orthorhombic MnGa2TeO8 in No. 65 was studied in r²SCAN+U, where its electrons per atom (filled shells, Te 5s) equals 0.7, its band centre from the valence band top (filled shells, Te 5s) equals -10.28 eV, its electrons per atom (filled shells, Te 5p) equals 1.2, its band centre from the valence band top (filled shells, Te 5p) equals -6.20 eV, its electrons per atom (filled shells, O 2p) equals 4.9 and its band centre from the valence band top (filled shells, O 2p) equals -3.08 eV.

orthorhombic Ag14ZnSb in No. 38 was studied in r2SCAN, where its electrons per atom (filled shells, Ag 4d) equals 9.9, its band centre from the Fermi level (filled shells, Ag 4d) equals -4.83 eV, its electrons per atom (filled shells, Zn 3d) equals 10, its band centre from the Fermi level (filled shells, Zn 3d) equals -7.77 eV, its electrons per atom (filled shells, Sb 5s) equals 1.8 and its band centre from the Fermi level (filled shells, Sb 5s) equals -9.70 eV.

Within r²SCAN+rVV10, monoclinic C14H10Br2Cu2N4 in No. 14 is found to have an electrons per atom (filled shells, Cu 3d) of 9.7, a band centre from the valence band top (filled shells, Cu 3d) of -1.01 eV, an electrons per atom (filled shells, C 2p) of 2.6, a band centre from the valence band top (filled shells, C 2p) of -6.18 eV, an electrons per atom (filled shells, N 2p) of 3.1 and a band centre from the valence band top (filled shells, N 2p) of -6.00 eV.

Within r2SCAN, orthorhombic Sr3Cu3Zn8 in No. 71 is found to have an electrons per atom (filled shells, Cu 3d) of 9.8, a band centre from the Fermi level (filled shells, Cu 3d) of -3.04 eV, an electrons per atom (filled shells, Zn 3d) of 10 and a band centre from the Fermi level (filled shells, Zn 3d) of -7.42 eV.

Within r²SCAN+U, triclinic ZnCo(PO4)(OH) in No. 2 is found to have an electrons per atom (filled shells, P 3p) of 1.0, a band centre from the valence band top (filled shells, P 3p) of -5.98 eV, an electrons per atom (filled shells, O 2p) of 5.2 and a band centre from the valence band top (filled shells, O 2p) of -3.91 eV.

hexagonal YNi3AuB in No. 191 was studied in r2SCAN, where its electrons per atom (filled shells, B 2p) equals 2.8 and its band centre from the Fermi level (filled shells, B 2p) equals -4.49 eV.

C10H10Br2Cl6N2Sn in P21/c was studied in r²SCAN+rVV10, where its electrons per atom (filled shells, Sn 5p) equals 1.1, its band centre from the valence band top (filled shells, Sn 5p) equals -2.94 eV, its electrons per atom (filled shells, C 2p) equals 2.8, its band centre from the valence band top (filled shells, C 2p) equals -4.68 eV, its electrons per atom (filled shells, Br 4p) equals 4.9 and its band centre from the valence band top (filled shells, Br 4p) equals -1.99 eV.

Within r2SCAN, triclinic GdCuW2O8 in No. 2 is found to have an electrons per atom (filled shells, W 5d) of 3.1, a band centre from the valence band top (filled shells, W 5d) of -6.17 eV, an electrons per atom (filled shells, O 2p) of 4.8 and a band centre from the valence band top (filled shells, O 2p) of -4.58 eV.

Within r2SCAN, rhombohedral Sr3Ni2Al7 in No. 166 is found to have an electrons per atom (filled shells, Ni 3d) of 9.0, a band centre from the Fermi level (filled shells, Ni 3d) of -1.88 eV, an electrons per atom (filled shells, Al 3p) of 2.5 and a band centre from the Fermi level (filled shells, Al 3p) of -2.66 eV.

Within r2SCAN, ScCoNiGa in F-43m is found to have an electrons per atom (filled shells, Sc 3d) of 2.1, a band centre from the Fermi level (filled shells, Sc 3d) of -2.37 eV, an electrons per atom (filled shells, Co 3d) of 7.9, a band centre from the Fermi level (filled shells, Co 3d) of -2.07 eV, an electrons per atom (filled shells, Ni 3d) of 8.8 and a band centre from the Fermi level (filled shells, Ni 3d) of -2.14 eV.

Within r2SCAN, tetragonal CrPd15Sb4 in No. 123 is found to have an electrons per atom (filled shells, Sb 5p) of 3.0 and a band centre from the Fermi level (filled shells, Sb 5p) of -5.04 eV.

Within r2SCAN, orthorhombic CaMg2CrN4 in No. 31 is found to have an electrons per atom (filled shells, Cr 3d) of 4.2, a band centre from the valence band top (filled shells, Cr 3d) of -3.35 eV, an electrons per atom (filled shells, N 2p) of 4.5 and a band centre from the valence band top (filled shells, N 2p) of -2.08 eV.

orthorhombic Zr4IrC2 in No. 63 was studied in r2SCAN, where its electrons per atom (filled shells, Zr 4d) equals 2.9, its band centre from the Fermi level (filled shells, Zr 4d) equals -2.45 eV, its electrons per atom (filled shells, Ir 5d) equals 7.9, its band centre from the Fermi level (filled shells, Ir 5d) equals -3.07 eV, its electrons per atom (filled shells, C 2p) equals 3.3 and its band centre from the Fermi level (filled shells, C 2p) equals -2.76 eV.

hexagonal TiNb2B6 in No. 191 was studied in r2SCAN, where its electrons per atom (filled shells, Ti 3d) equals 2.9, its band centre from the Fermi level (filled shells, Ti 3d) equals -3.53 eV, its electrons per atom (filled shells, Nb 4d) equals 4.1, its band centre from the Fermi level (filled shells, Nb 4d) equals -4.59 eV, its electrons per atom (filled shells, B 2p) equals 2.5 and its band centre from the Fermi level (filled shells, B 2p) equals -6.02 eV.

orthorhombic V3SnN in No. 63 was studied in r2SCAN, where its electrons per atom (filled shells, V 3d) equals 3.8, its band centre from the Fermi level (filled shells, V 3d) equals -2.10 eV, its electrons per atom (filled shells, Sn 5s) equals 1.4, its band centre from the Fermi level (filled shells, Sn 5s) equals -8.40 eV, its electrons per atom (filled shells, Sn 5p) equals 3.1 and its band centre from the Fermi level (filled shells, Sn 5p) equals -3.44 eV.

Within r2SCAN, hexagonal PaCuGe in No. 187 is found to have an electrons per atom (filled shells, Pa 6d) of 3.3, a band centre from the Fermi level (filled shells, Pa 6d) of -2.55 eV, an electrons per atom (filled shells, Pa 5f) of 1.5, a band centre from the Fermi level (filled shells, Pa 5f) of -1.20 eV, an electrons per atom (filled shells, Cu 3d) of 9.6 and a band centre from the Fermi level (filled shells, Cu 3d) of -3.90 eV.

La2MgHfO6 in R-3 was studied in r2SCAN, where its electrons per atom (filled shells, La 5d) equals 1.2, its band centre from the valence band top (filled shells, La 5d) equals -2.27 eV, its electrons per atom (filled shells, La 4f) equals 0.2, its band centre from the valence band top (filled shells, La 4f) equals -1.41 eV, its electrons per atom (filled shells, Hf 5d) equals 1.7 and its band centre from the valence band top (filled shells, Hf 5d) equals -2.74 eV.

tetragonal Rh2TaIn in No. 123 was studied in r2SCAN, where its electrons per atom (filled shells, In 5p) equals 2.2 and its band centre from the Fermi level (filled shells, In 5p) equals -4.10 eV.

monoclinic La6RhAu2C in No. 14 was studied in r2SCAN, where its electrons per atom (filled shells, La 5d) equals 2.1, its band centre from the Fermi level (filled shells, La 5d) equals -1.84 eV, its electrons per atom (filled shells, La 4f) equals 0.2, its band centre from the Fermi level (filled shells, La 4f) equals -1.76 eV, its electrons per atom (filled shells, Rh 4d) equals 8.3 and its band centre from the Fermi level (filled shells, Rh 4d) equals -2.80 eV.

tetragonal HfPt6Al in No. 123 was studied in r2SCAN, where its electrons per atom (filled shells, Hf 5d) equals 2.9, its band centre from the Fermi level (filled shells, Hf 5d) equals -3.91 eV, its electrons per atom (filled shells, Pt 5d) equals 8.9, its band centre from the Fermi level (filled shells, Pt 5d) equals -3.66 eV, its electrons per atom (filled shells, Al 3p) equals 2.1 and its band centre from the Fermi level (filled shells, Al 3p) equals -5.03 eV.

Mg2In6Sn in P-1 was studied in r2SCAN, where its electrons per atom (filled shells, Sn 5p) equals 2.7 and its band centre from the Fermi level (filled shells, Sn 5p) equals -3.12 eV.

Within r2SCAN, tetragonal La2Ni4IrSb3 in No. 115 is found to have an electrons per atom (filled shells, Ir 5d) of 8.1, a band centre from the Fermi level (filled shells, Ir 5d) of -2.53 eV, an electrons per atom (filled shells, Sb 5s) of 1.5, a band centre from the Fermi level (filled shells, Sb 5s) of -10.25 eV, an electrons per atom (filled shells, Sb 5p) of 3.6 and a band centre from the Fermi level (filled shells, Sb 5p) of -3.79 eV.

Within r2SCAN, tetragonal TiV2Ga2 in No. 127 is found to have an electrons per atom (filled shells, Ti 3d) of 2.8, a band centre from the Fermi level (filled shells, Ti 3d) of -1.28 eV, an electrons per atom (filled shells, V 3d) of 4.0, a band centre from the Fermi level (filled shells, V 3d) of -1.39 eV, an electrons per atom (filled shells, Ga 4s) of 1.1 and a band centre from the Fermi level (filled shells, Ga 4s) of -6.97 eV.

Mn2FeNiN in P4/mmm was studied in r2SCAN, where its electrons per atom (filled shells, Mn 3d) equals 5.6, its band centre from the Fermi level (filled shells, Mn 3d) equals -2.84 eV, its electrons per atom (filled shells, Fe 3d) equals 6.5, its band centre from the Fermi level (filled shells, Fe 3d) equals -3.30 eV, its electrons per atom (filled shells, Ni 3d) equals 8.9 and its band centre from the Fermi level (filled shells, Ni 3d) equals -1.89 eV.